Computed values

## AsGa (space group F4̄3m, No. 216), As_Ga antisite at the As core of the Lomer edge dislocation, Burgers vector 1/2⟨110⟩, line along ⟨110⟩, glide plane (001), core structure: 5/7 ring, one defect per 16.0 Å of line
r2SCAN results
remark: this method missed its lab check in Si; the crystal between the cell's cores is strongly sheared
defect–dislocation interaction energy at defect charge q = 0, with attraction counted as positive: 1.06 eV

## Me-amd loss from adsorbed Al(Me-amd)(CH₃) on Co(0001), giving adsorbed Al(CH₃) and adsorbed Me-amd, Me-amd: N,N'-dimethylacetamidinate
rev-vdW-DF2 results
breaking Al-N bond distance at the TS: 2.96 Å
imaginary frequency of the transition state (magnitude, rigid slab): 48 1/cm
transition-state net Bader charge of the adsorbate: 0.49 e
ZPE correction to the forward barrier: 0.00 eV

## clean Au(111), band of the antisymmetric deformation of CH3 bonded to Si (mixed with the umbrella of CH3 bonded to N; 7 modes per cell) at the reacting site after the step SiMe3(NMe2) → SiMe3* + NMe2*, 1.2 nm² cell
rev-vdW-DF2 results
remark: such values missed their lab check in r2SCAN+rVV10; the real surface's full reconstruction is left out; the product may have lower forms
intensity-weighted band center in the harmonic approximation: 1396 1/cm

## rhombohedral LaAlO3 (space group R-3c), Ta on La's site
r2SCAN results
tantalum Bader net charge at a total defect charge of +2: 2.99 e
tantalum Bader net charge at a total defect charge of +1: 2.52 e
tantalum Bader net charge at a total defect charge of 0: 2.07 e
tantalum Bader net charge at a total defect charge of -1: 1.76 e